Q: What does r2SCAN give for B2Hf2InRu5 in P4/mbm, tetragonal?
A: The states at the Fermi level is 0.63 per eV per atom.

Q: What does r2SCAN give for recoil-free γ-ray resonance absorption by iridium-193 in Ir3NiRu in P2_1/m, monoclinic?
A: The mean isomer shift against Ir metal is 0.46 mm/s.

Q: What does r2SCAN give for As2Nb6Ni in P-62m, hexagonal?
A: The reflectance (450 nm) is 54 %, the reflectance (550 nm) is 55 %, the reflectance (633 nm) is 57 % and the reflectance (650 nm) is 57 %.

Q: What does r2SCAN give for ScSi2Zr2 in P4/mbm, tetragonal?
A: The mean interband ε2 from 800 to 2500 nm is 30.